DFT results

Within HSE06, Mg2AlNbO6 [Fm-3m] is found to have a density of 4.101 g/cm³, a mean distance to the nearest neighbour of 2.012 Å, a lattice constant a of 7.538 Å and a mean distance from the Mg site to its 12 nearest neighbours of 2.666 Å.
Hf5ZrGa3O3 [Cm] was studied in r²SCAN, where its density equals 11.15 g/cm³, its mean distance to the nearest neighbour equals 2.435 Å, its lattice constant a equals 5.374 Å, its lattice constant b equals 9.310 Å, its lattice constant c equals 7.604 Å and its β of the conventional cell equals 103.6 °.
Within r²SCAN, tetragonal In2K3I5 [I4/mmm] is found to have a density of 3.727 g/cm³, a mean distance to the nearest neighbour of 3.515 Å, a lattice constant a of 4.979 Å, a lattice constant c of 35.28 Å and a mean distance from the I site to its 6 nearest neighbours of 3.523 Å.
Within r²SCAN, HfSe2 [I-42d] is found to have a density of 5.552 g/cm³, a mean distance to the nearest neighbour of 2.515 Å, a lattice constant a of 6.053 Å, a lattice constant c of 10.99 Å and a mean distance from the Hf site to its 4 nearest neighbours of 2.515 Å. Experiment gives HfSe2 (P-3m1) a density of 7.46 g/cm³.
Within r²SCAN, InAl3N2As2 [Cm] is found to have a density of 4.480 g/cm³, a mean distance to the nearest neighbour of 2.056 Å, a lattice constant a of 12.22 Å, a lattice constant b of 3.606 Å, a lattice constant c of 6.378 Å and a β of the conventional cell of 99.65 °.
orthorhombic FeGeO3 [Pmma] was studied in r2SCAN+rVV10 (remark: doubtful: two programs disagree under rVV10), where its density equals 5.089 g/cm³, its lattice constant a equals 7.587 Å and its lattice constant c equals 4.997 Å.
monoclinic Al6ZnY2 [C2/m] was studied in r²SCAN, where its density equals 3.924 g/cm³, its mean distance to the nearest neighbour equals 2.722 Å, its lattice constant a equals 10.05 Å, its lattice constant b equals 5.801 Å, its lattice constant c equals 5.882 Å and its β of the conventional cell equals 90.02 °.
Within r²SCAN, monoclinic AlB3SbAs3 [Pm] is found to have a density of 4.962 g/cm³, a mean distance to the nearest neighbour of 2.143 Å, a lattice constant a of 6.017 Å, a lattice constant b of 3.581 Å, a lattice constant c of 6.304 Å and a β of the conventional cell of 90.12 °.
orthorhombic PbSnSeTe [Pmm2] was studied in GGA-PBEsol, where its density equals 7.228 g/cm³, its mean distance to the nearest neighbour equals 2.990 Å, its lattice constant a equals 4.374 Å, its lattice constant b equals 6.204 Å, its lattice constant c equals 4.508 Å and its mean distance from the Pb site to its 3 nearest neighbours equals 3.107 Å.
Within r²SCAN, orthorhombic ordered Zn0.25Cd0.75Te [Pmm2] is found to have a density of 5.662 g/cm³, a mean distance to the nearest neighbour of 2.746 Å, a lattice constant a of 4.550 Å, a lattice constant b of 9.123 Å, a lattice constant c of 6.451 Å and a mean distance from the Zn site to its 4 nearest neighbours of 2.675 Å.
Within r²SCAN, monoclinic NiCoLa2Ca [Pm] is found to have a density of 5.466 g/cm³, a mean distance to the nearest neighbour of 2.843 Å, a mean distance from Ni to its 9 nearest neighbours of 2.915 Å and a mean distance from Co to its 9 nearest neighbours of 2.898 Å.
tetragonal ZnCdMg2Se4 [P-4m2] was studied in r²SCAN, where its density equals 4.332 g/cm³, its mean distance to the nearest neighbour equals 2.545 Å, its lattice constant a equals 4.182 Å, its lattice constant c equals 11.88 Å and its mean distance from the Se site to its 4 nearest neighbours equals 2.566 Å.
TaNbCo4B4 [Cmmm] was studied in r²SCAN, where its density equals 9.654 g/cm³, its mean distance to the nearest neighbour equals 2.069 Å, its lattice constant a equals 4.751 Å, its lattice constant b equals 8.428 Å, its lattice constant c equals 4.749 Å and its mean distance from Nb to its 16 nearest neighbours equals 2.621 Å.
orthorhombic Sn3Si2C3 [Fmm2] was studied in r²SCAN, where its density equals 5.271 g/cm³, its mean distance to the nearest neighbour equals 2.037 Å, its lattice constant a equals 6.310 Å, its lattice constant b equals 7.370 Å, its lattice constant c equals 12.15 Å and its mean distance from the Sn site to its 4 nearest neighbours equals 2.595 Å.
Al2TaNbO8 [Immm] was studied in r²SCAN, where its density equals 6.113 g/cm³, its mean distance to the nearest neighbour equals 1.939 Å, its lattice constant a equals 5.974 Å, its lattice constant b equals 6.380 Å, its lattice constant c equals 6.497 Å and its mean distance from Nb to its 6 nearest neighbours equals 1.981 Å.
Within GGA-PBEsol, KCrO2 [Cmcm] is found to have a density of 4.388 g/cm³, a mean distance to the nearest neighbour of 2.163 Å, a lattice constant a of 3.044 Å, a lattice constant b of 5.196 Å, a lattice constant c of 11.78 Å and a mean distance from the K site to its 2 nearest neighbours of 2.599 Å.
Within GGA-PBEsol, ZrSe [Cmcm] is found to have a density of 7.336 g/cm³, a mean distance to the nearest neighbour of 2.724 Å, a lattice constant a of 3.470 Å, a lattice constant b of 6.020 Å, a lattice constant c of 7.377 Å and a shortest distance from Zr to another atom of 2.724 Å.
tetragonal Sn2Ru2LaSr [P4mm] was studied in r²SCAN, where its density equals 7.146 g/cm³, its mean distance to the nearest neighbour equals 2.845 Å, its lattice constant a equals 4.626 Å, its lattice constant c equals 7.233 Å and its mean distance from the Sr site to its 10 nearest neighbours equals 3.379 Å.
Within HSE06, SrCaSc2P2O2 [Pm] is found to have a density of 2.852 g/cm³, a mean distance to the nearest neighbour of 2.251 Å, a lattice constant a of 6.020 Å, a lattice constant b of 4.407 Å, a lattice constant c of 6.838 Å and a β of the conventional cell of 90.83 °.
orthorhombic Co3MnB2 [Fmm2] was studied in r²SCAN, where its density equals 7.904 g/cm³, its mean distance to the nearest neighbour equals 2.125 Å, its lattice constant a equals 4.190 Å, its lattice constant b equals 7.174 Å, its lattice constant c equals 7.083 Å and its mean distance from Mn to its 15 nearest neighbours equals 2.482 Å.
Within r²SCAN, orthorhombic Hg2Li2RbCsS4 [Cmm2] is found to have a density of 4.676 g/cm³, a mean distance to the nearest neighbour of 2.608 Å, a lattice constant a of 6.177 Å, a lattice constant b of 14.25 Å, a lattice constant c of 6.146 Å and a mean distance from the S site to its 3 nearest neighbours of 2.461 Å.
Within HSE06+D3, hexagonal LuHAt2 [P63/mmc] is found to have a density of 8.871 g/cm³, a mean distance to the nearest neighbour of 2.732 Å, a lattice constant a of 3.987 Å, a lattice constant c of 16.20 Å and a mean distance from the Lu site to its 3 nearest neighbours of 2.302 Å.
monoclinic RuPSe [P21/c] was studied in r²SCAN, where its density equals 7.116 g/cm³, its mean distance to the nearest neighbour equals 2.393 Å, its lattice constant a equals 5.936 Å, its lattice constant b equals 5.949 Å, its lattice constant c equals 6.016 Å and its β of the conventional cell equals 112.0 °. Measurements on RuPSe (P21/c) find a density of 7.14 g/cm³ (arsenopyrite type, 298 K, X-ray density).
LiGeAs [R-3m] was studied in r2SCAN+rVV10, where its density equals 4.580 g/cm³, its mean distance to the nearest neighbour equals 2.566 Å, its lattice constant a equals 3.973 Å, its lattice constant c equals 24.58 Å and its mean distance from the Ge site to its 3 nearest neighbours equals 2.614 Å.
AuAg3 [P63/mmc] was studied in r²SCAN, where its density equals 12.43 g/cm³, its mean distance to the nearest neighbour equals 2.900 Å, its lattice constant a equals 5.808 Å, its lattice constant c equals 4.762 Å and its mean distance from the Au site to its 12 nearest neighbours equals 2.909 Å.
Within GGA-PBEsol, Au2Cu [P4/nmm] is found to have a density of 16.74 g/cm³, a mean distance to the nearest neighbour of 2.661 Å, a lattice constant a of 2.895 Å, a lattice constant c of 10.84 Å and a mean distance from the Au site to its first shell of neighbours of 2.859 Å.
Within r²SCAN, orthorhombic Hg2MgSSe2 [Immm] is found to have a density of 7.716 g/cm³, a lattice constant a of 3.994 Å, a lattice constant c of 12.14 Å and a mean distance from the Hg site to its 6 nearest neighbours of 2.838 Å.
Within r²SCAN, tetragonal SrGe3Si [I4mm] is found to have a density of 5.115 g/cm³, a mean distance to the nearest neighbour of 2.709 Å, a lattice constant a of 4.873 Å and a mean distance from the Ge site to its first shell of neighbours of 2.639 Å.
tetragonal IrZn3 [I4/mmm] was studied in r²SCAN, where its density equals 11.87 g/cm³, its mean distance to the nearest neighbour equals 2.597 Å, its lattice constant a equals 3.672 Å, its lattice constant c equals 8.057 Å and its mean distance from the Ir site to its 12 nearest neighbours equals 2.683 Å.
orthorhombic CaGe2Te3 [Immm] was studied in GGA-PBEsol, where its density equals 5.652 g/cm³, its mean distance to the nearest neighbour equals 2.975 Å, its lattice constant a equals 4.268 Å, its lattice constant b equals 6.031 Å, its lattice constant c equals 12.97 Å and its mean distance from the Ge site to its 6 nearest neighbours equals 2.999 Å.
HfSnS2Te2 [P3m1] was studied in r2SCAN+D3(BJ), where its density equals 6.276 g/cm³, its mean distance to the nearest neighbour equals 2.688 Å, its lattice constant a equals 3.845 Å, its lattice constant c equals 12.74 Å and its mean distance from the Hf site to its 3 nearest neighbours equals 2.543 Å.
Within r²SCAN, SrCu3Si2 [P6/mmm] is found to have a density of 5.772 g/cm³, a mean distance to the nearest neighbour of 2.556 Å, a lattice constant a of 5.479 Å, a lattice constant c of 3.700 Å and a mean distance from the Cu site to its 4 nearest neighbours of 2.434 Å.